First-principles data

- the reaction CH3CH2OH* → CH3CHOH* + H* on Rh(111) precovered with 9.9 F per nm², 1.01 nm² cell: RPBE//rev-vdW-DF2 (remark: includes a transfer of charge that depends on the cell, and is probably overstated) E_TS − E(separately adsorbed products) 1.94 eV
- the reaction Pt(PF3)* → Pt* + PF3* on Si-terminated PtSi(011) (axes b < a < c) precovered with 10.1 Si per nm², 1.58 nm² cell: optB88-vdW//rev-vdW-DF2 (remark: the same calculation in rev-vdW-DF2 missed its lab check on clean surfaces' barriers; the surface itself rearranges; the saddle has no imaginary mode on a rigid slab) E_TS − E(separately adsorbed products) 0.54 eV
- splitting of adsorbed O2 into 2 adsorbed oxygen atoms on the ruthenium (0001) surface carrying 2.9 PF3 species per square nanometer, in-plane cell area 1.02 nm²: rev-vdW-DF2 (remark: this method missed its lab check on clean surfaces' barriers; the saddle is mainly another motion than the bond's breaking) E_TS − E(separately adsorbed products) 3.98 eV
- bond-breaking step N2O* → NO* + nitrogen adatom on molybdenum (110) with a preadsorbed CH2CHCH2 density of 2.7 nm⁻², in-plane cell area 1.12 nm²: RPBE//rev-vdW-DF2 E_TS − E(separately adsorbed products) 2.25 eV, transition-state level on the energy profile, with the gas-phase reactant as zero -1.52 eV
- dissociation of adsorbed Si2H6 into adsorbed SiH3SiH2 and H on CO-precovered Ni/Si-terminated NiSi(111) (8.6 CO/nm²), in-plane cell area 1.16 nm²: RPBE//rev-vdW-DF2 (remark: the surface itself rearranges; the layer rearranges into a higher form than its reference, and a lower one may exist) E_TS − E(separately adsorbed products) 1.26 eV, transition-state level on the energy profile, with the gas-phase reactant as zero 1.85 eV
- reaction H2* → 2 H* on Al-terminated Al3Ti(110) precovered with 8.6 I per nm², in-plane cell area 1.4 nm²: rev-vdW-DF2 (remark: this method missed its lab check on clean surfaces' barriers; the surface itself rearranges; the layer rearranges into a lower form than its reference; an adsorbed state may be short-lived; the layer has a lower arrangement that the search missed; counts from the reactant's rearranged layer; the top may be too high, as its layer is in a higher form than the reactant's; the search may have missed a lower arrangement of the layer; may include a further rebuilding of the surface; a lower path may have been missed; DFT didn't follow the whole path) E_TS − E(separately adsorbed products) 1.87 eV
- adsorbed Al(CH3)3 splitting into adsorbed Al(CH3)2 and adsorbed CH3 on the Al-terminated (100) facet of RuAl, precovered with 1.9 PF3 nm⁻², in-plane cell area 1.07 nm²: r2SCAN+rVV10//rev-vdW-DF2 (remark: the same calculation in rev-vdW-DF2 missed its lab check on clean surfaces' barriers) E_TS − E(separately adsorbed products) 0.36 eV, transition-state level on the energy profile, with the gas-phase reactant as zero -1.10 eV, transition-state energy relative to that on the clean surface, both referenced to the gas phase -0.52 eV
- SiH4* → SiH3* + H* on I-precovered, Si-terminated tetragonal MoSi2(112) (6.5 I/nm²), in-plane cell area 1.24 nm²: rev-vdW-DF2 (remark: this method missed its lab check on clean surfaces' barriers; the surface itself rearranges; the layer rearranges into a lower form than its reference; the layer has a lower arrangement that the search missed) E_TS − E(separately adsorbed products) 0.91 eV
- the reaction Si2H6* → SiH3SiH2* + H* on Ni-terminated δ-Ni2Si(100) (axes b < a < c) precovered with 2.9 PF3 per nm², 1.05 nm² cell: RPBE//rev-vdW-DF2 (remark: the layer rearranges into a higher form than its reference, and a lower one may exist) E_TS − E(separately adsorbed products) 0.17 eV, transition-state level on the energy profile, with the gas-phase reactant as zero -1.43 eV, transition-state energy relative to that on the clean surface, both referenced to the gas phase 0.59 eV
- the reaction SiH3Cl* → SiH3* + Cl* on Ru/Si-terminated CsCl-type RuSi(110) precovered with 2.1 tmm per nm², 0.97 nm² cell, tmm: trimethylenemethane: RPBE//rev-vdW-DF2 (remark: the barrier may be too high, as the path starts above the reactants' lowest state; the path may rise further; only an estimate, as no saddle converged) E_TS − E(separately adsorbed products) 0.69 eV, transition-state level on the energy profile, with the gas-phase reactant as zero -0.06 eV
- decomposition of adsorbed SiH2I2 to adsorbed SiH2I and adsorbed I on silicon-terminated tetragonal WSi2(112) with 5.6 preadsorbed iodine atoms per square nanometer, in-plane cell area 1.24 nm²: rev-vdW-DF2 (remark: this method missed its lab check on clean surfaces' barriers; the surface itself rearranges; the layer rearranges into a higher form than its reference, and a lower one may exist; an adsorbed state may be short-lived; the layer has a lower arrangement that the search missed; may include a further rebuilding of the surface) E_TS − E(separately adsorbed products) 1.07 eV
- dissociation of adsorbed AlH(CH3)2 into adsorbed AlH(CH3) and CH3 on the Al/Ni-terminated NiAl(110) surface bearing 3.7 cyclopentadienyl (Cp) per nm², in-plane cell area 1.64 nm²: rev-vdW-DF2 (remark: this method missed its lab check on clean surfaces' barriers; the barrier may be far too high, as the path may not begin at the reactant's lowest pose) E_TS − E(separately adsorbed products) 0.24 eV
- the reaction Ir(CH2CHCH)* → Ir* + CH2CHCH* on Al/Ir-terminated IrAl(110) precovered with 5.9 Al(CH3) per nm², 1.02 nm² cell: optB88-vdW//rev-vdW-DF2 (remark: the same calculation in rev-vdW-DF2 missed its lab check on clean surfaces' barriers; the saddle is mainly another motion than the bond's breaking) E_TS − E(separately adsorbed products) 1.06 eV
- SiH2I2(ads) → SiHI2(ads) + H(ads) on NiSi2(111) (Si termination, Ni precoverage 15.6 nm⁻²), in-plane cell area 1.15 nm²: optB88-vdW//rev-vdW-DF2 (remark: the same calculation in rev-vdW-DF2 missed its lab check on clean surfaces' barriers; the top lies below the separated reactants or products) E_TS − E(separately adsorbed products) -0.03 eV, transition-state level on the energy profile, with the gas-phase reactant as zero -2.36 eV